Simulation summary

Calculations on RuAlO4 (P21/c) with GGA-PBEsol yield a density of states within about 0.4 eV of the Fermi level of 0.559 states/eV per atom, a spin polarisation near the Fermi level of -18.02 % and a largest spin moment on one atom of 0.397 μB.

With SevenNet-0 (machine-learned potential), we obtain for a tetragonal Y5P4S(110) slab (I4/m) (12.5 Å slab) a surface energy of 1.1 J/m².